Calculated properties

formula, space group, system, theory, remark, result
Lu₂ScAlO₆, "C2/m, no. 12", -, r²SCAN, -, lowest optical phonon at the zone centre (negative if imaginary) -61.71 cm⁻¹; mean electronic relative permittivity 4.153; long-wavelength refractive index (mean over directions) 2.038
Na₂PtC₆N₆, "P3̄1m, no. 162", under biaxial strain of +1.5% in the (0001) plane, r²SCAN, -, "energy relative to the unstrained cell 0.284 meV/atom; mean in-plane stress, positive in tension 0.334 GPa"
Ti₅Fe₄Ir, "P4/mmm, no. 123", -, SevenNet-0 (machine-learned potential), -, energy of formation -0.55 eV per atom
UPTe, "I4/mmm, no. 139", -, LDA (VWN), -, computed band gap 0.00 eV
LuSeCl, "Pmmn, no. 59", -, HSE06+D3, -, computed smallest direct gap 3.248 eV
Cu₄Zn₂SiGeSe₆Te₂, "Pm, no. 6", +1.8% [010]/[100] shear strain, HSE, -, mean distance to the nearest neighbour 2.410 Å; shortest distance from Te to its first shell of neighbours 2.515 Å; longest distance from Te to its first shell of neighbours 2.654 Å
ErRu₂GaC, "Cmcm, no. 63", -, GGA-PBEsol, -, net moment 0.52 μB per atom
Y3AlTe6, R-3, -, MACE-MPA-0 (machine-learned potential), -, energy of formation -1.15 eV per atom
cubic perovskite cesium magnesium fluoride, -, I4/mcm symmetry prior to optimization, HSE, -, volume 14.9 Å³ per atom
Ca2In, Cmc21, -, GGA-PBEsol, -, energy of formation -0.28 eV per atom
Ti₆RuTeSe, "P6̄, no. 174", -, r2SCAN-L, -, density of states within about 0.2 eV of the Fermi level 1.021 states/eV per atom
BaSr₂O₃, "C2/m, no. 12", -, GGA-PBEsol, -, volume 18.1 Å³ per atom
CoPtSe₄, "C2/m, no. 12", -, HSE, doubtful: it includes the strain energy of another functional's geometry, energy of formation -0.38 eV per atom
SnS₂ (tin(IV) sulfide), -, "2D slab, biaxial in-plane strain ε = +2%", GGA-PBEsol, -, electron affinity 5.33 eV
Hf₄InC₂As, "P6̄m2, no. 187", -, MACE-MPA-0 (machine-learned potential), -, lowest optical phonon at the zone centre (negative if imaginary) 55.77 cm⁻¹
Ti₈CoPd₃, "P4/mmm, no. 123", -, MACE-MPA-0 (machine-learned potential), -, bulk modulus 161 GPa
Ge₄SeS₃, "P1, no. 1", -, HSE, doubtful: it includes the strain energy of another functional's geometry, energy relative to the Cm order -0.304 meV/atom
Nb₄PbC₂, "R3̄m, no. 166", -, GGA-PBEsol, -, volume 15.2 Å³ per atom
Ti₃NbRu₃Co, "P4mm, no. 99", -, LDA, doubtful, volume 13.7 Å³ per atom
MnSi₂ (manganese disilicide), "P4/mmm, no. 123", -, GGA-PBEsol, without LO-TO splitting, top optical phonon 473 cm⁻¹
Mg₂Zn₂S₃Se, "R3m, no. 160", -, HSE, -, onset of strong absorption (10 per μm) 4.602 eV; reflectance at 589 nm 14.63 %; refractive index at 589 nm 2.239; extinction coefficient at 589 nm 0.000; refractive index at 193 nm 3.080; extinction coefficient at 193 nm 1.321
CsAgZnSe₂, "Cmme, no. 67", -, GGA-PBEsol, -, mean electron mass 0.25 electron masses
TaNi5, P4/mmm, -, r²SCAN, -, volume 11.9 Å³ per atom
VRh8, I4/mmm, -, TASK, -, computed band gap 0.00 eV
Li₃NiO₂, "P4₂/mnm, no. 136", -, PBEsol+DMFT, -, computed band gap 2.48 eV
HgSnGePAs, "Pm, no. 6", -, HSE, doubtful, computed band gap 0.28 eV
HgZn₂S₂Se, "P3m1, no. 156", -, Stillinger-Weber (force field), -, elastic constant C44 25.19 GPa; Poisson's ratio (Hill average) 0.348; longitudinal speed of sound in a polycrystal 4.348 km/s; transverse speed of sound in a polycrystal 2.098 km/s; elastic Debye temperature 249.4 K
V₃S₂Se₄, "P3m1, no. 156", -, LDA (VWN), -, density of states within about 0.2 eV of the Fermi level 0.770 states/eV per atom; spin polarisation near the Fermi level -14.79 %; largest spin moment on one atom 0.546 μB
BiTe (bismuth monotelluride), "F4̄3m, no. 216", -, GFN1-xTB (tight binding), -, energy relative to the rocksalt structure 653.2 meV/atom
UPt₂In, "I4/mmm, no. 139", -, GGA-PBEsol, -, density of states within about 0.4 eV of the Fermi level 1.614 states/eV per atom; shear modulus (Hill average) 22.44 GPa; Young's modulus (Hill average) 64.36 GPa; largest spin moment on one atom 1.428 μB; Poisson's ratio (Hill average) 0.434; longitudinal speed of sound in a polycrystal 3.450 km/s
VNbMoRu3, P4mm, -, MACE-MPA-0 (machine-learned potential), without LO-TO splitting, top optical phonon 261 cm⁻¹
RbHSe, P21/m, -, r²SCAN, -, transverse speed of sound in a polycrystal 1.280 km/s; elastic Debye temperature 138.2 K